crystal; system; method; remark; result
Ti at the Σ3 (110) twist grain boundary in bcc Mo; one solute atom per 0.84 nm²; DFT (PBEsol); only its sign in r2SCAN was checked against measurements; effect of solute on work of separation, per solute atom, Rice-Wang (positive = cohesion-enhancing, negative = embrittling), ground-state solute site on either fracture surface -0.22 eV
Cu segregated at the Σ3 (111)[11̄0] symmetric tilt grain boundary in fcc Ir; area per solute atom of 0.77 nm²; DFT (PBEsol); only its sign in r2SCAN was checked against measurements; effect of solute on work of separation, per solute atom, Rice-Wang (positive = cohesion-enhancing, negative = embrittling), ground-state solute site on either fracture surface -0.16 eV
cobalt at the Σ5 (310)[001] symmetric tilt grain boundary in fcc copper; area per solute atom of 0.81 nm²; DFT (PBEsol); only its sign in r2SCAN was checked against measurements; Rice-Wang ΔW_sep per solute, no solute migration to a better surface site after cleavage (< 0 embrittling) 0.30 eV
S at the [11̄00](112̄4) STGB in hcp Ru (tilt axis [11̄00], boundary plane (112̄4)); area per solute atom of 0.65 nm²; DFT (PBEsol); only its sign in r2SCAN was checked against measurements; effect of solute on work of separation, per solute atom, Rice-Wang (positive = cohesion-enhancing, negative = embrittling), ground-state solute site on either fracture surface -2.20 eV